First-principles data

## Ca2InBiSb (#11)
r2SCAN+rVV10 results
volume-normalized absorption cross section of a small nanosphere in water (400–700 nm): 20 μm²/μm³
volume-normalized absorption cross section of a small nanosphere in water (700–1350 nm): 7.0 μm²/μm³

## YTaFe (P4/nmm)
DFT (r2SCAN) results
volume-normalized absorption cross section of a small nanosphere in water (400–700 nm): 12 μm²/μm³
volume-normalized absorption cross section of a small nanosphere in water (700–1350 nm): 5.0 μm²/μm³

## W3Ru3Ir2 (#47)
DFT (r2SCAN) results
volume-normalized absorption cross section of a small nanosphere in water (400–700 nm): 8.1 μm²/μm³
volume-normalized absorption cross section of a small nanosphere in water (700–1350 nm): 3.3 μm²/μm³

## CaNbRu (#129)
DFT (r2SCAN) results
volume-normalized absorption cross section of a small nanosphere in water (400–700 nm): 13 μm²/μm³
volume-normalized absorption cross section of a small nanosphere in water (700–1350 nm): 5.8 μm²/μm³

## ZrTi5Fe6 (Cmmm)
DFT (r2SCAN) results
volume-normalized absorption cross section of a small nanosphere in water (400–700 nm): 6.7 μm²/μm³
volume-normalized absorption cross section of a small nanosphere in water (700–1350 nm): 2.7 μm²/μm³

## Ti6IrPt (#200)
DFT (r2SCAN) results
volume-normalized absorption cross section of a small nanosphere in water (400–700 nm): 17 μm²/μm³
volume-normalized absorption cross section of a small nanosphere in water (700–1350 nm): 3.5 μm²/μm³

## LaPt2Al2 (#139)
DFT (r2SCAN) results
volume-normalized absorption cross section of a small nanosphere in water (400–700 nm): 26 μm²/μm³
volume-normalized absorption cross section of a small nanosphere in water (700–1350 nm): 4.5 μm²/μm³

## Mg2Ir3Zn6 (#12)
DFT (r2SCAN) results
volume-normalized absorption cross section of a small nanosphere in water (400–700 nm): 16 μm²/μm³
volume-normalized absorption cross section of a small nanosphere in water (700–1350 nm): 6.3 μm²/μm³

## La2Rh4AlGe3 (#115)
DFT (r2SCAN) results
volume-normalized absorption cross section of a small nanosphere in water (400–700 nm): 18 μm²/μm³
volume-normalized absorption cross section of a small nanosphere in water (700–1350 nm): 6.4 μm²/μm³

## Sr2PtGeN (#11)
DFT (r2SCAN) results
volume-normalized absorption cross section of a small nanosphere in water (400–700 nm): 22 μm²/μm³
volume-normalized absorption cross section of a small nanosphere in water (700–1350 nm): 9.3 μm²/μm³

## TiTa6Ru2 (C2/m)
DFT (r2SCAN) results
volume-normalized absorption cross section of a small nanosphere in water (400–700 nm): 11 μm²/μm³
volume-normalized absorption cross section of a small nanosphere in water (700–1350 nm): 3.9 μm²/μm³

## Ti5CSb3 (P63/mcm)
DFT (r2SCAN) results
volume-normalized absorption cross section of a small nanosphere in water (400–700 nm): 13 μm²/μm³
volume-normalized absorption cross section of a small nanosphere in water (700–1350 nm): 5.3 μm²/μm³

## Ti3CoZn2 (#123)
DFT (r2SCAN) results
volume-normalized absorption cross section of a small nanosphere in water (400–700 nm): 12 μm²/μm³
volume-normalized absorption cross section of a small nanosphere in water (700–1350 nm): 4.7 μm²/μm³

## YAuIn2 (Cmcm)
DFT (r2SCAN) results
volume-normalized absorption cross section of a small nanosphere in water (400–700 nm): 13 μm²/μm³
volume-normalized absorption cross section of a small nanosphere in water (700–1350 nm): 3.9 μm²/μm³

## TiAu9 (C2/m)
DFT (r2SCAN) results
volume-normalized absorption cross section of a small nanosphere in water (400–700 nm): 16 μm²/μm³
volume-normalized absorption cross section of a small nanosphere in water (700–1350 nm): 3.3 μm²/μm³

## Nb4Al2CN (#164)
DFT (r2SCAN) results
volume-normalized absorption cross section of a small nanosphere in water (400–700 nm): 11 μm²/μm³
volume-normalized absorption cross section of a small nanosphere in water (700–1350 nm): 4.4 μm²/μm³

## YbB6 (#221)
DFT (r2SCAN) results
volume-normalized absorption cross section of a small nanosphere in water (400–700 nm): 5.0 μm²/μm³
volume-normalized absorption cross section of a small nanosphere in water (700–1350 nm): 10 μm²/μm³

## Mg3Pd2PtIn3 (#189)
DFT (r2SCAN) results
volume-normalized absorption cross section of a small nanosphere in water (400–700 nm): 20 μm²/μm³
volume-normalized absorption cross section of a small nanosphere in water (700–1350 nm): 3.6 μm²/μm³

## YPd2Cu3 (#191)
DFT (r2SCAN) results
volume-normalized absorption cross section of a small nanosphere in water (400–700 nm): 20 μm²/μm³
volume-normalized absorption cross section of a small nanosphere in water (700–1350 nm): 5.5 μm²/μm³

## Zr3Fe2Ir (#123)
DFT (r2SCAN) results
volume-normalized absorption cross section of a small nanosphere in water (400–700 nm): 13 μm²/μm³
volume-normalized absorption cross section of a small nanosphere in water (700–1350 nm): 4.6 μm²/μm³

## Ca2IrAg (#123)
DFT (r2SCAN) results
volume-normalized absorption cross section of a small nanosphere in water (400–700 nm): 32 μm²/μm³
volume-normalized absorption cross section of a small nanosphere in water (700–1350 nm): 3.6 μm²/μm³

## CoRhPd2As2 (#115)
DFT (r2SCAN) results
volume-normalized absorption cross section of a small nanosphere in water (400–700 nm): 14 μm²/μm³
volume-normalized absorption cross section of a small nanosphere in water (700–1350 nm): 4.0 μm²/μm³

## ScPd2Zn10 (Fmmm)
DFT (r2SCAN) results
volume-normalized absorption cross section of a small nanosphere in water (400–700 nm): 16 μm²/μm³
volume-normalized absorption cross section of a small nanosphere in water (700–1350 nm): 3.5 μm²/μm³

## Mg2Pt3Al (Cmmm)
DFT (r2SCAN) results
volume-normalized absorption cross section of a small nanosphere in water (400–700 nm): 18 μm²/μm³
volume-normalized absorption cross section of a small nanosphere in water (700–1350 nm): 5.2 μm²/μm³

## Nb5Se2S2 (#12)
DFT (r2SCAN) results
volume-normalized absorption cross section of a small nanosphere in water (400–700 nm): 15 μm²/μm³
volume-normalized absorption cross section of a small nanosphere in water (700–1350 nm): 5.6 μm²/μm³

## ZrBe13 (#226)
DFT (r2SCAN) results
volume-normalized absorption cross section of a small nanosphere in water (400–700 nm): 12 μm²/μm³
volume-normalized absorption cross section of a small nanosphere in water (700–1350 nm): 8.7 μm²/μm³

## MoFe4Rh (#216)
DFT (r2SCAN) results
volume-normalized absorption cross section of a small nanosphere in water (400–700 nm): 9.6 μm²/μm³
volume-normalized absorption cross section of a small nanosphere in water (700–1350 nm): 3.2 μm²/μm³

## Ba3CaY3Te8 (#166)
r2SCAN+rVV10 results
volume-normalized absorption cross section of a small nanosphere in water (400–700 nm): 3.1 μm²/μm³
volume-normalized absorption cross section of a small nanosphere in water (700–1350 nm): 1.8 μm²/μm³

## Rh3PdIn4 (R-3m)
DFT (r2SCAN) results
volume-normalized absorption cross section of a small nanosphere in water (400–700 nm): 22 μm²/μm³
volume-normalized absorption cross section of a small nanosphere in water (700–1350 nm): 8.2 μm²/μm³

## Ag5Au2Bi (#71)
DFT (r2SCAN) results
volume-normalized absorption cross section of a small nanosphere in water (400–700 nm): 21 μm²/μm³
volume-normalized absorption cross section of a small nanosphere in water (700–1350 nm): 3.0 μm²/μm³

## ScMgIr2 (#123)
DFT (r2SCAN) results
volume-normalized absorption cross section of a small nanosphere in water (400–700 nm): 22 μm²/μm³
volume-normalized absorption cross section of a small nanosphere in water (700–1350 nm): 6.2 μm²/μm³

## Sc4GaC2Bi (#187)
DFT (r2SCAN) results
volume-normalized absorption cross section of a small nanosphere in water (400–700 nm): 19 μm²/μm³
volume-normalized absorption cross section of a small nanosphere in water (700–1350 nm): 6.1 μm²/μm³